Simulation summary

Calculations on a neutral vacancy on the aluminum sublattice (V_{Al}) (site 1 of 4) in Al8Mo3 (C2/m, No. 12) (33-atom cell, Al-rich) with MACE-MPA-0 (machine-learned potential) yield a formation energy of 1.88 eV.
With PET-OMat-S (machine-learned potential), we obtain for a neutral vacancy on the selenium sublattice (V_{Se}) (site 3 of 3) in ordered Cd0.5Zn0.5S0.25Se0.75 (Pm, No. 6) (32-atom cell, from the pure elements) a formation energy of 3.02 eV.
Calculations on a neutral Se vacancy (site 1 of 3) in Hf2Se3Te (P21/m) (24-atom cell, from the pure elements) with PBE+D3(BJ) yield a formation energy of 3.93 eV.
Calculations on a neutral vacancy on the magnesium sublattice (V_{Mg}) (site 2 of 3) in Zn2CdMg3O6 (P3m1, No. 156) (36-atom cell, from the pure elements) with DFT-r2SCAN yield a formation energy of 9.26 eV.
With MACE-MPA-0 (machine-learned potential), we obtain for a neutral lanthanum-on-cerium antisite defect (La_{Ce}) in LaCeSb2Te2 (P4mm, No. 99) (24-atom cell, from the pure elements) a formation energy of -0.39 eV.
Calculations on a neutral tellurium-on-sulfur antisite defect (Te_{S}) in ZnHg2STe2 (Imm2, No. 44) (30-atom cell, from the pure elements) with DFT (LDA) yield a formation energy of 0.41 eV.
Calculations on a neutral vacancy on the chromium sublattice (V_{Cr}) in FeCr2S4 (iron chromium sulfide) (Fd-3m, No. 227) (28-atom cell, from the pure elements) with DFT-PBEsol yield a formation energy of 2.37 eV.
With optB86b-vdW, we obtain for a neutral zirconium-on-hafnium antisite defect (Zr_{Hf}) in ordered Hf0.5Zr0.5C (R-3m, No. 166) (28-atom cell, from the pure elements) (remark: doubtful: it includes the strain energy of another functional's geometry) a formation energy of 0.16 eV.
Calculations on a neutral vacancy on the nickel sublattice (V_{Ni}) in Ni3Zr3Sb4 (I-43d, No. 220) (40-atom cell, from the pure elements) with DFT-r2SCAN yield a formation energy of 1.20 eV.
With DFT (LDA), we obtain for a neutral vacancy on the gallium sublattice (V_{Ga}) in GaInS3 (R3c, No. 161) (30-atom cell, from the pure elements) (remark: doubtful: it includes the strain energy of another functional's geometry) a formation energy of 4.72 eV.
With r2SCAN+rVV10, we obtain for a neutral Ge vacancy (site 5 of 7) in Ge7Si3 (R3m) (30-atom cell, Si-rich) (remark: doubtful: it includes the strain energy of another functional's geometry) a formation energy of 3.30 eV.
Calculations on a neutral aluminum-on-tin antisite defect (Al_{Sn}) in SnAlN2H (P-6m2, No. 187) (30-atom cell, from the pure elements) with DFT-PBE (remark: doubtful: it includes the strain energy of another functional's geometry) yield a formation energy of -1.11 eV.